DFT results

Crystal  Space group  Theory  Remark  Result
Fm-3m gold(111)/Fm-3m silver(111) junction  -  r2SCAN+rVV10  -  ideal work of separation 2.47 J/m2; closest atomic contact across the interface 2.89 Å; Φ(film) − Φ(substrate) 0.815 eV
Fm-3m lead fluoride (111)/Fm-3m hafnium oxide (111) heterostructure  -  r2SCAN+rVV10 with HSE06 band edges  -  Ev(film) - Ev(substrate) -0.534 eV; Ec(film) - Ec(substrate) -0.538 eV
Fm-3m scandium monoselenide (100)/Fm-3m rubidium telluride (110) junction  -  r2SCAN+rVV10  this method failed a lab check: work of separation  ideal work of separation 0.345 J/m2
Fm-3m lead fluoride (110)/P21/c arsenic trisulfide (010) heterostructure  -  r2SCAN+rVV10 with HSE06 band edges  -  Ev(film) - Ev(substrate) -1.10 eV; Ec(film) - Ec(substrate) 1.63 eV
P63/mmc boron nitride (0001)/Fm-3m germanium telluride (111) heterostructure, lattice match 2  -  r2SCAN+rVV10 with HSE06 band edges  -  Ev(film) - Ev(substrate) -1.99 eV; Ec(film) - Ec(substrate) 3.25 eV
R-3m aluminum carbide (0001)/Fm-3m germanium telluride (100) junction  -  r2SCAN+rVV10  -  ideal work of separation 0.564 J/m2; closest atomic contact across the interface 2.17 Å; potential step due to the interface dipole -0.406 eV
Ti8VReOs2B12  Pmmm  PBEsol  -  shear modulus G 226 GPa; Young's modulus of elasticity 533 GPa
titanium nitride (100)–ML lead iodide interface  -  r2SCAN+rVV10 with HSE06 band edges  this method failed a lab check: a barrier's change between two contacts, against spectra  hole barrier height 3.19 eV
Pm-3m HfRu(110)/P42/mnm zinc fluoride (100) junction  -  r2SCAN+rVV10  -  closest atomic contact across the interface 2.20 Å; potential step due to the interface dipole -0.917 eV
Pm-3m ruthenium aluminide (110)/I41/amd titanium dioxide (101) junction  -  r2SCAN+rVV10  -  closest atomic contact across the interface 1.84 Å; potential step due to the interface dipole -0.358 eV
P63mc zinc oxide (0001)A/P-3m1 zirconium diselenide (0001) junction  -  r2SCAN+rVV10  -  ideal work of separation 1.25 J/m2; closest atomic contact across the interface 1.83 Å; potential step due to the interface dipole -0.542 eV
hafnium(10-10)–ML antimony telluride interface  -  r2SCAN+rVV10 with HSE06 band edges  the sheet didn't stay whole; this method failed a lab check: a barrier's change between two contacts, against spectra  electron barrier height -0.0769 eV; hole barrier height 0.811 eV
AlZnMgNaS4  I-4  DD-r2SCANH with spin-orbit coupling  -  theoretical bandgap 5.09 eV
P4/mmm CoPt(100)/P42/nmc hafnium oxide (100) junction  -  r2SCAN+rVV10  this method failed a lab check: work of separation  ideal work of separation 2.19 J/m2
P63/mmc Ti2AlC(0001) on P42/mnm ZnSb2O6(101)  -  r2SCAN+rVV10  -  closest atomic contact across the interface 1.91 Å; potential step due to the interface dipole -0.869 eV
Pm-3m TiTc(100)/Fm-3m hafnium nitride (100) junction  -  r2SCAN+rVV10  -  ideal work of separation 6.13 J/m2; closest atomic contact across the interface 2.14 Å; Φ(film) − Φ(substrate) 1.87 eV